Compound & Case & Functional & Remark & Result \\
\hline
Mo(110), with half a layer of O in threefold hollows (2×1) & Si atom (bonded to 2 H, and to 3 Mo of the surface) of intact adsorbed Si2H6, coverage 0.89 per nm² & RPBE ΔSCF on r2SCAN+rVV10 geometries & not checked against measurements; partly dissociated, with a bond stretched by over 18% & binding-energy shift ΔE$_B$ of the Si 2p3/2 level from that of Si bound to 3 H and one Si in gaseous Si$_2$H$_6$ after addition of the adsorbate-free surface's work function φ -2.20 eV \\
unpassivated silicon (100) in the p(2×2) tilted-dimer structure & Si atom (in SiH3; bonded to 3 H, and to Si of the surface; one of 2 alike) of reacted Si2H6 (split into 2 × SiH3 (on Si)), coverage 0.85 per nm² & r2SCAN ΔSCF on r2SCAN+rVV10 geometries & not checked against measurements; other products may be lower & Si 2p3/2 binding energy shift relative to Si bonded to 3 H and Si in gas-phase Si$_2$H$_6$ -1.65 eV; Si 2p3/2 BE shift due to initial-state effects (ref. Si bound to 3 H and Si in Si$_2$H$_6$ vapour) 0.35 eV; core-hole screening contribution to the Si 2p3/2 binding energy shift with respect to Si bound to 3 H and another Si in gaseous Si$_2$H$_6$ -2.00 eV \\
clean RuAl(110) & Si atom (bonded to N and 3 C; one of 2 alike) of intact adsorbed SiMe3(NHSiMe3), coverage 1.00 per nm² & PBEsol ΔSCF on r2SCAN+rVV10 geometries & not checked against measurements; at best metastable, as a reacted form is lower; the hole is probably overscreened in this small cell & core-level Si 2p3/2 binding-energy shift (relative to Si bonded to N and 3 C in gaseous SiMe3(NHSiMe3), after adding the adsorbate-free surface's work function) -0.42 eV \\
clean α-Al$_2$O$_3$(0001) & Si atom (in H8NSi3; bonded to 2 H and N, and to 3 O of the surface) of reacted trisilylamine (split into H8NSi3 (on Al and O) and H (on Al)), coverage 0.73 per nm² & r2SCAN ΔSCF on r2SCAN+rVV10 geometries & not checked against measurements; other products may be lower & ΔBE(Si 2p3/2) vs. Si bonded to 3 H and N in SiH$_3$(NSi$_2$H$_6$)(g) -0.91 eV; initial-state part of the Si 2p3/2 shift (relative to Si bonded to 3 H and N in gaseous SiH3(NSi2H6)) 0.44 eV; final-state (screening) part of the Si 2p3/2 shift (relative to Si bonded to 3 H and N in gaseous SiH3(NSi2H6)) -1.35 eV \\
SiO$_2$(101) (α-cristobalite, single SiOH: 4.9 nm⁻²) & Si atom (in C2H7Si; bonded to H and 2 C, and to O of the surface) of the adsorbed product of the step O-SiMe2(NMe2)* → O-SiHMe2* + MeN=CH2 (earlier: SiMe2(NMe2)2 binds at O-H and loses NMe2 as HNMe2), coverage 0.61 per nm² & PBEsol ΔSCF on r2SCAN+rVV10 geometries & not checked against measurements; the product may have lower forms & Si 2p3/2 binding energy shift with respect to Si bound to 2 N and 2 C in gas-phase bis(dimethylamino)dimethylsilane 0.83 eV \\
pristine C54 TiSi$_2$(001) & Si atom (bonded to H, and to 2 Si and 2 Ti of the surface) of intact adsorbed Si2H6, coverage 0.64 per nm² & RPBE ΔSCF on r2SCAN+rVV10 geometries & not checked against measurements; the thin slab distorts; the surface is metastable, as it has a lower form; partly dissociated, with a bond stretched by over 18%; at best metastable, as a reacted form is lower & binding-energy shift ΔE$_B$ of the Si 2p3/2 level from that of Si bound to 3 H and one Si in gaseous Si$_2$H$_6$ after addition of the adsorbate-free surface's work function φ -3.07 eV \\
clean Ru(0001) & Si atom (bonded to H and 3 Cl) of intact adsorbed SiHCl3, coverage 0.99 per nm² & RPBE ΔSCF on r2SCAN+rVV10 geometries & not checked against measurements; at best metastable, as a reacted form is lower & Si 2p3/2 binding energy shift vs. gaseous SiHCl$_3$ (reference Si bonded to H and 3 Cl) after adding the work function of the surface without the adsorbate -1.67 eV \\
clean Cu(111) & Si atom (bonded to 3 H and N, and to 3 Cu of the surface; one of 2 alike) of intact adsorbed trisilylamine, coverage 1.14 per nm² & r2SCAN ΔSCF on r2SCAN+rVV10 geometries & not checked against measurements & Si 2p3/2 core-level shift (CLS) referenced to Si coordinated by 3 H and N in gas-phase SiH$_3$(NSi$_2$H$_6$), aligned to the vacuum level by adding the adsorbate-free surface's work function -1.48 eV; initial-state part of the Si 2p3/2 shift (relative to Si bonded to 3 H and N in gaseous SiH3(NSi2H6), after adding the adsorbate-free surface's work function) 1.63 eV; final-state (screening) part of the Si 2p3/2 shift (relative to Si bonded to 3 H and N in gaseous SiH3(NSi2H6), after adding the adsorbate-free surface's work function) -3.11 eV \\
hydroxylated β-Ga$_2$O$_3$(010) surface with 5.8 terminal and 5.8 bridging OH groups per nm² & Si atom (in C3H9Si; bonded to 3 C, and to O of the surface) of the adsorbed product of the step O-H* + SiMe3(NMe2) → O-SiMe3* + HNMe2, coverage 0.73 per nm² & HSE06 ΔSCF on r2SCAN+rVV10 geometries & not checked against measurements; the product may have lower forms & Si 2p3/2 core-level shift (CLS) referenced to Si with one N and 3 C neighbors in the free SiMe3(NMe2) molecule -0.40 eV \\
β-Si3N4(0001) with 6.0 NH2 and 6.0 NH per nm² & Si atom (in H7HfIN3Si; bonded to 2 H, N and I) of the adsorbed product of the step Hf-N-H* + SiH2I2 → Hf-N-SiH2I* + HI (earlier: HfCl4 binds at N-H and loses Cl as HCl, then NH3 replaces the grafted group's Cl with NH2, releasing HCl (three times)), coverage 0.67 per nm² & HSE06 ΔSCF on r2SCAN+rVV10 geometries & not checked against measurements; the product may have lower forms & Si 2p3/2 CLS (reference: Si bonded to 2 H and 2 I in SiH$_2$I$_2$ gas) -3.02 eV \\
clean Rh(111) & Si atom (bonded to O and 3 C) of intact adsorbed SiMe3(OMe), coverage 1.01 per nm² & PBEsol ΔSCF on r2SCAN+rVV10 geometries & not checked against measurements; the hole is probably overscreened in this small cell & core-level Si 2p3/2 binding-energy shift (relative to Si bonded to O and 3 C in gaseous SiMe3(OMe), after adding the adsorbate-free surface's work function) -0.11 eV \\
hydroxylated monoclinic HfO2(-111), with 2.3 terminal OH and 2.3 bridging OH per nm² & Si atom (in C3H7Cl2Si; bonded to C and 2 Cl, and to O of the surface) of reacted Si(nPr)Cl3 (split into C3H7Cl2Si (on Hf and O) and Cl (on Hf)), coverage 0.76 per nm² & HSE06 ΔSCF on r2SCAN+rVV10 geometries & not checked against measurements; other products may be lower & core-level Si 2p3/2 binding-energy shift (relative to Si bonded to C and 3 Cl in gaseous Si(nPr)Cl3) -1.55 eV \\
clean NiSi(010) slab (Miller indices referred to the Pnma cell with b shortest) & Si atom (in H7NSi3; bonded to 3 H and N) of reacted trisilylamine (split into H7NSi3 (on Ni and Si), H (on Si) and H (on Ni)), coverage 0.89 per nm² & r2SCAN ΔSCF on r2SCAN+rVV10 geometries & not checked against measurements; the thin slab distorts; the surface is metastable, as it has a lower form; other products may be lower & Si 2p3/2 core-level shift (CLS) referenced to Si coordinated by 3 H and N in gas-phase SiH$_3$(NSi$_2$H$_6$), aligned to the vacuum level by adding the adsorbate-free surface's work function -1.16 eV; initial-state part of the Si 2p3/2 shift (relative to Si bonded to 3 H and N in gaseous SiH3(NSi2H6), after adding the adsorbate-free surface's work function) 0.95 eV; final-state (screening) part of the Si 2p3/2 shift (relative to Si bonded to 3 H and N in gaseous SiH3(NSi2H6), after adding the adsorbate-free surface's work function) -2.11 eV \\
bare NiAl(110) & Si atom (bonded to 2 Cl, and to 2 Ni of the surface) of intact adsorbed SiH2Cl2, coverage 1.08 per nm² & PBEsol ΔSCF on r2SCAN+rVV10 geometries & not checked against measurements; partly dissociated, with a bond stretched by over 18% & E$_B$(Si 2p3/2) + Φ(adsorbate-free surface) − E$_B$(Si 2p3/2, Si bonded to 2 H and 2 Cl in SiH$_2$Cl$_2$ gas) -2.52 eV \\
Ir(111)-(2×2) with 0.25 ML of O in fcc sites & Si atom (bonded to 3 Cl and Si; one of 2 alike) of intact adsorbed Si2Cl6, coverage 0.98 per nm² & r2SCAN ΔSCF on r2SCAN+rVV10 geometries & not checked against measurements; at best metastable, as a reacted form is lower & binding-energy shift ΔE$_B$ of the Si 2p3/2 level from that of Si bound to 3 Cl and one Si in gaseous Si$_2$Cl$_6$ after addition of the adsorbate-free surface's work function φ -0.91 eV; Si 2p3/2 XPS shift, initial-state part (ref. Si bonded to 3 Cl and 1 Si in Si$_2$Cl$_6$ gas, Φ of adsorbate-free surface added) 0.60 eV; final-state effect on the silicon 2p3/2 core-level shift from silicon bonded to 3 Cl and another Si in an isolated Si$_2$Cl$_6$ molecule after vacuum-level alignment with the adsorbate-free surface's work function -1.51 eV \\
clean (111) facet of bixbyite-structured In$_2$O$_3$ & Si atom (in C3H9Si; bonded to 3 C, and to O of the surface) of reacted SiMe3Cl (split into C3H9Si (on O) and Cl (on In)), coverage 0.56 per nm² & HSE06 ΔSCF on r2SCAN+rVV10 geometries & not checked against measurements; other products may be lower & Si 2p3/2 XPS chemical shift vs. Si bonded to 3 C and one Cl in gas-phase TMCS -1.45 eV \\
OH-terminated amorphous InGaZnO$_4$ (6.9 OH nm⁻²) & Si atom (bonded to 2 H and 2 I, and to O of the surface) of intact adsorbed SiH2I2, coverage 0.86 per nm² & HSE06 ΔSCF on r2SCAN+rVV10 geometries & not checked against measurements; one small patch, and a learned potential made the glass; the surface is metastable, as it has a lower form; at best metastable, as a reacted form is lower & Si 2p3/2 CLS (reference: Si bonded to 2 H and 2 I in SiH$_2$I$_2$ gas) -0.92 eV \\
hydroxylated monoclinic ZrO2(-111), with 4.5 bridging OH per nm² & Si atom (in SiH2; bonded to 2 H, and to 2 O and Zr of the surface) of reacted SiH2I2 (split into SiH2 (on O and Zr), I (on Zr) and I (with no bond to the surface)), coverage 0.75 per nm² & HSE06 ΔSCF on r2SCAN+rVV10 geometries & not checked against measurements; other products may be lower & Si 2p3/2 CLS (reference: Si bonded to 2 H and 2 I in SiH$_2$I$_2$ gas) -1.48 eV \\